1. HCl-modified H:Si<sub>0.5</sub>Ge<sub>0.5</sub>(100)-(2×1) (4.9 added HCl/nm², originally one H per dimer atom), recoil ejection of SiCl3 from the surface, 3.918 eV center-of-mass recoil of SiCl<sub>3</sub> along the outward normal, with its Si atom 1.18 Å below the highest atom and 1 Si-Ge bond to the substrate, cell area 1.22 nm², T = 0 K, one trajectory: r2SCAN molecular dynamics ΔE<sub>pot</sub> at 22.79 fs 0.55 eV, ΔE<sub>pot</sub> at 46.99 fs 1.29 eV, ΔE<sub>pot</sub> at 77.79 fs 2.08 eV, ΔE<sub>pot</sub> at 121.79 fs 2.87 eV, ΔE<sub>pot</sub> at 200.99 fs 3.46 eV
2. bare Pt(111) surface, one impact of a neutral 6.8 eV Xe atom, 45° off-normal incidence, aimed along a line 1.71 Å from one top-layer Pt atom and 0.47 Å from another, substrate temperature 0 K, depths relative to the highest substrate atom, negative above it: r2SCAN molecular dynamics (remark: one trajectory, not a mean) ΔE<sub>pot</sub> at 1.3 fs -0.06 eV, ΔE<sub>pot</sub> at 24 fs -0.10 eV, ΔE<sub>pot</sub> at 44.4 fs -0.11 eV, ΔE<sub>pot</sub> at 64.9 fs -0.02 eV, ΔE<sub>pot</sub> at 85.6 fs 0.37 eV, ΔE<sub>pot</sub> at 107.8 fs 1.88 eV
3. rearranged form of amorphous Si3N4 with NH2 and NH, then modified (added HCl: 5.2 per nm²), recoil ejection of NH4 from the surface, kick along the outward normal to the group NH4 as a whole, which has no covalent bonds to the surface and whose N lies 1.01 Å below the highest atom, 1.16 nm² cell at 0 K, one trajectory after a recoil of 5.975 eV: r2SCAN molecular dynamics (remark: a learned potential made the glass) ΔE<sub>pot</sub> at 6.73 fs 0.19 eV, ΔE<sub>pot</sub> at 13.57 fs 0.65 eV, ΔE<sub>pot</sub> at 20.3 fs 1.15 eV, ΔE<sub>pot</sub> at 26.74 fs 1.61 eV, ΔE<sub>pot</sub> at 34.7 fs 2.09 eV, ΔE<sub>pot</sub> at 42.68 fs 2.50 eV
4. p(2×2) asymmetric-dimer model of clean Si(100), one impact of a neutral 12 eV He atom, incident at 90° to the surface plane, undeflected path 1.79 and 0.84 Å from Si atoms at the top and 1.4 Å below it, respectively, target temperature 0 K, depth increasing inward from the highest host atom: r2SCAN molecular dynamics (remark: one trajectory, not a mean) ΔE<sub>pot</sub> at 0.5 fs 0.07 eV, ΔE<sub>pot</sub> at 3.3 fs 0.27 eV, ΔE<sub>pot</sub> at 6 fs 0.83 eV, ΔE<sub>pot</sub> at 8.9 fs 1.93 eV, ΔE<sub>pot</sub> at 11.9 fs 3.21 eV, ΔE<sub>pot</sub> at 15.2 fs 4.48 eV
5. bare W(100) surface, one impact of a neutral 8 eV He atom, incident at 90° to the surface plane, undeflected path 1.45 and 1.35 Å from W atoms at the top and 1.5 Å below it, respectively, target temperature 0 K, depth increasing inward from the highest host atom: r2SCAN molecular dynamics (remark: one trajectory, not a mean) ΔE<sub>pot</sub> at 18.9 fs 4.31 eV, ΔE<sub>pot</sub> at 24.3 fs 5.80 eV, ΔE<sub>pot</sub> at 56.8 fs 6.43 eV, ΔE<sub>pot</sub> at 87.4 fs 4.22 eV, ΔE<sub>pot</sub> at 102.3 fs 3.04 eV, ΔE<sub>pot</sub> at 111.4 fs 2.81 eV
6. bare Cu(100) surface, recoil ejection of Cu from the surface, primary knock-on atom: outermost Cu with 8 Cu–Cu bonds to the surface, 5.133 eV along the outward normal, 1.01 nm² simulation cell, 0 K, one trajectory: r2SCAN molecular dynamics (remark: may be off, as the trajectory didn't conserve energy well) ΔE<sub>pot</sub> at 139.58 fs 4.54 eV, ΔE<sub>pot</sub> at 175.45 fs 4.71 eV
7. rearranged form of amorphous SiO2 with F, one impact of a neutral 50 eV Ar atom, incident along the normal, aimed at a point 0.1 Å from the middle of the widest gap between the top atoms, on a line that passes 1.84 Å from F 0.5 Å below the top and 1.56 Å from O 1.2 Å below the top, slab at 0 K, depths below the host's highest atom, negative above it: r2SCAN molecular dynamics (remark: one trajectory, not a mean; a learned potential made the glass) ΔE<sub>pot</sub> at 254.1 fs 24.32 eV
8. F-modified TiN(100) (1.4 F nm⁻² added to the bare surface), recoil ejection of F from the surface, outermost F coordinated to 1 Ti of the surface, one run after a 6.416 eV kick straight out along the normal, lateral cell area 0.71 nm², 0 K: r2SCAN molecular dynamics (remark: the fragment may still share charge with the slab where its flight was stopped) ΔE<sub>pot</sub> at 6.9 fs 1.17 eV, ΔE<sub>pot</sub> at 14.78 fs 2.50 eV, ΔE<sub>pot</sub> at 22.28 fs 3.31 eV, ΔE<sub>pot</sub> at 32.41 fs 3.93 eV, ΔE<sub>pot</sub> at 43.48 fs 4.14 eV
9. chlorinated monoclinic HfO2(-111), with 2.3 terminal Cl and 6.9 bridging Cl per nm², one impact of a neutral 25 eV Ar atom, normal incidence, impact parameters 0.48 Å to Cl (1.1 Å above the surface) and 1.72 Å to Hf (0.6 Å below), slab at 0 K, depth measured from the topmost host atom, positive inward: r2SCAN molecular dynamics (remark: one trajectory, not a mean) ΔE<sub>pot</sub> at 390.7 fs 8.05 eV
10. bare α-Al2O3(0001), recoil ejection of Al from the surface, kick along the outward normal to the Al atom, which has 6 Al-O bonds to the surface and lies 1.01 Å below the highest atom, 1.37 nm² cell at 0 K, one trajectory after a recoil of 25.2 eV: r2SCAN molecular dynamics ΔE<sub>pot</sub> at 89.08 fs 21.06 eV
11. bare Mo(110), one impact of a neutral 15 eV Ar atom, incident along the normal, aimed at a point 0.1 Å from the highest Mo atom, on a line that passes 0.10 Å from Mo at the top and 1.47 Å from Mo 2.1 Å below the top, slab at 0 K, depths below the host's highest atom, negative above it: r2SCAN molecular dynamics (remark: one trajectory, not a mean) ΔE<sub>pot</sub> at 69.6 fs 5.74 eV, ΔE<sub>pot</sub> at 83.6 fs 5.78 eV, ΔE<sub>pot</sub> at 124.3 fs 7.67 eV, ΔE<sub>pot</sub> at 292.3 fs 4.89 eV